Simulation summary

Compound	System	Functional	Remark	Result
α-quartz SiO₂	B_Si, μ_tot(q = +1) = 2 μB, μ_tot(q = 0) = 1 μB, q = +1 in a metastable atomic configuration	DFT-HSE06	the same atoms are lower as another defect; the carrier changes its orbital on the way; from an extrapolated curve; such barriers missed their lab check, and real ones can be far lower	classical barrier for hole capture at charge state 0 (configuration-coordinate diagram) 0.32 eV; Marcus barrier for hole capture in charge state 0 0.27 eV
amorphous InGaZnO4 (cooled at 270 K/ps)	Ga atom (bonded to 4 O; 3.61 Å from the defect) at interstitial H (charge -1; as H on metal; nearest metals Ga at 1.7 Å, In at 2.3 Å, Ga at 2.5 Å, Ga at 2.6 Å and Zn at 3.1 Å)	LAK on r2SCAN geometries	such values missed their lab check; a learned potential made the glass; usually not the lowest form at this charge	C_Q(⁷¹Ga) 10.5 MHz